Computed values

1. Rb2VCl4Br2 (I4/mmm), (100) surface, 10.6 Å film: r²SCAN specific surface energy 0.07 J/m2
2. Sn4GaMg3Sr2 (P-4m2), neutral B_i, 30-atom host supercell, chemical potentials taken from the elemental phases: PBEsol ΔEf 2.04 eV
3. (0 1 0)-oriented CrAgSrTe3 surface (P2_1/m), 6.3 Å thin film: r2SCAN+rVV10 (remark: doubtful: it includes the strain energy of another functional's geometry) specific surface energy 0.76 J/m2
4. Al3ZnAg4La2 (C222): optB88-vdW electronic DOS in a window of about ±0.4 eV centered on the Fermi energy 0.682 states/eV per atom
5. InAuTe2 (I-42m): DD-RSH-CAM computed energy gap 1.94 eV
6. (1 0 1)-oriented Rh2Ta surface (I4_1/amd), 7.6 Å thin film: HISS work function 4.26 eV
7. (1 0 1)-oriented Ni4Co2Zr surface (I4/mmm), 11.0 Å thin film: HISS magnetic moment 0.88 Bohr magnetons per atom
8. (0 0 1)-oriented yttrium disulfide surface (P2_1/c), 7.7 Å thin film: LDA E_vac − E_CBM 4.59 eV
9. NiAu4Ag (P4/mmm), (110) surface, 8.1 Å film: r2SCAN+rVV10 specific surface energy 1.54 J/m2
10. CoSi4 (P3_121), As_Si (site 2 of 3), 1 out of 24: PBEsol electronic DOS in a window of about ±0.4 eV centered on the Fermi energy 0.232 states/eV per atom
11. D03 triiron silicide, Cu_Si, with 25% copper: rMGGAC electronic DOS in a window of about ±0.4 eV centered on the Fermi energy 0.710 states/eV per atom, spin polarization near the Fermi level -52.27 %, net spin magnetization integrated over the cell 29.16 Bohr magnetons, largest local magnetic moment (spin contribution) 2.609 Bohr magnetons
12. (0 0 1)-oriented NiPd2 surface (I4/mmm), 21.8 Å thin film: MACE-MPA-0 (machine-learned potential) specific surface energy 1.50 J/m2
13. (11-20)-oriented BiRu2O6 surface (P-31m), 7.8 Å thin film: HSE06 (remark: doubtful: it includes the strain energy of another functional's geometry) specific surface energy 0.77 J/m2
14. Zn2SrCs2S4 (C2/m): HSE06 V/N 28.5 Å3/atom
15. Ti4GeC2Bi (P-6m2), neutral Bi_Ti (site 2 of 2), 32-atom host supercell, chemical potentials taken from the elemental phases: WC (remark: doubtful: it includes the strain energy of another functional's geometry) ΔEf 5.48 eV
16. V2TaNbO8 (Immm): PBEsol lowest zone-center optical phonon frequency (negative if imaginary) -77.28 cm^-1